## CaEuGd2O5 (Cmcm)
DFT (PBE) results
volume: 15.3 Å³/atom

## CaGdRu2O6 (Pmn21)
DFT (r2SCAN) results
net moment: 0.40 μB/atom

## Li3La3Bi4 (I-43d)
DFT (PBE) results
density: 7.83 g/cm³
energy above competing phases: 130 meV/atom
cohesive energy: 3.51 eV/atom

## Os3Ir (P63/mmc)
DFT (PBE) results
density: 22.14 g/cm³
cohesive energy: 8.15 eV/atom
states at Fermi level: 0.65 per eV per atom

## (BCl3)(BrCl) (Cm)
r2SCAN+D4 results
energy of formation: -0.77 eV/atom

## Li10Cr2N7 (R-3)
DFT (r2SCAN) results
energy of formation: -0.66 eV/atom

## Yb6Ni3Al7O24 (R-3c)
r2SCAN+U results
remark: the magnetic order is undecided
largest atomic moment: 1.06 μB
magnetisation: 0.08 T
lead of parallel spins over the best other order: 0.0 meV per magnetic atom

## V5O6 (P-1)
r2SCAN+U results
energy of formation: -2.31 eV/atom

## MnNb2O6 (P42/mnm)
DFT (r2SCAN) results
density: 5.31 g/cm³
cohesive energy: 6.40 eV/atom
expt.: MnNb2O6 (columbite, Pbcn): density 5.316 g/cm³ (X-ray density)

## Fe4Co3Ga (R-3m)
DFT (r2SCAN) results
volume: 11.6 Å³/atom

## TlP6I (C2)
r2SCAN+rVV10 results
volume: 25.5 Å³/atom

## calcium bismuth tantalate (CaBi2Ta2O9) (Fmm2)
DFT (r2SCAN) results
energy of formation: -2.57 eV/atom

## RbTl2SbF6 (Cm)
r2SCAN+rVV10 results
volume: 19.8 Å³/atom

## PrPtH5 (Pmc21)
DFT (r2SCAN) results
lowest optical vibration at Γ: 57 cm⁻¹
highest vibration at Γ, without the longitudinal shift: 2189 cm⁻¹

## lithium metagermanate (Li2GeO3) (C2)
DFT (r2SCAN) results
energy of formation: -2.02 eV/atom

## Ac2AgO4 (I4/mmm), double counting: following, kelvin: 600
PBEsol+DMFT at 600 K, paramagnetic results
paramagnet's gap by DMFT: 0.0 eV
mass enhancement by DMFT: 1.2
electronic heat capacity coefficient γ by DMFT, per formula unit: 2.5 mJ/(mol K²)
paramagnet's largest lasting local moment along one axis by DMFT: 0.1 μB
largest instantaneous local moment along one axis by DMFT: 0.68 μB

## RbLiS (P213)
DFT (r2SCAN) results
density: 2.75 g/cm³
cohesive energy: 3.10 eV/atom

## VMnFeSi (F-43m)
DFT (r2SCAN) results
density: 7.25 g/cm³
energy above competing phases: -29 meV/atom
cohesive energy: 4.72 eV/atom

## manganese gallium oxide (MnGa2O4) (Imma)
r2SCAN+U results
net moment: 0.00 μB/atom

## Cu2Mn2SiTe5 (C2)
DFT (r2SCAN) results
calculated band gap: 0.97 eV

## Tc2AlSi (Fm-3m)
DFT (r2SCAN) results
energy of formation: -0.36 eV/atom

## K2PbS3 (Cmc21)
r2SCAN+rVV10 results
volume: 30.0 Å³/atom

## CsCuFe2S4 (C2)
DFT (r2SCAN) results
volume: 26.3 Å³/atom

## rock-salt AgCl (Fm-3m)
DFT (r2SCAN) results
calculated band gap: 1.48 eV
expt.: band gap 3.2 eV (298 K)

## GdPd2Ge2 (I4/mmm)
DFT (r2SCAN) results
energy to give off solid Gd: 2.44 eV per atom

## ordered Na0.6Li1.4S (I4mm)
r2SCAN+rVV10 results
density: 1.88 g/cm³
energy above competing phases: 27 meV/atom
cohesive energy: 3.43 eV/atom

## LiAgF4 (I4/mcm)
r2SCAN+rVV10 results
energy to give off F2: 2.08 eV per molecule
mass that the first step gives off as F2: 10.0 %

## Sm7Rh3 (P63mc)
DFT (PBE) results
remark: 4f levels left out
calculated band gap: 0.00 eV

## Cs2KMnO4 (P21/m)
r2SCAN+U results
volume: 21.3 Å³/atom

## Rb3LaBr6 (R-3c)
r2SCAN+rVV10 results
volume: 39.8 Å³/atom

## KHg2 (Fmmm)
DFT (r2SCAN) results
density: 7.66 g/cm³
energy above competing phases: 10 meV/atom
cohesive energy: 0.88 eV/atom
states at Fermi level: 0.54 per eV per atom
expt.: KHg2 (α, KHg2 type, orthorhombic, Imma): density 7.95 g/cm³

## RbNa2I3 (P-3m1)
DFT (PBE) results
volume: 40.1 Å³/atom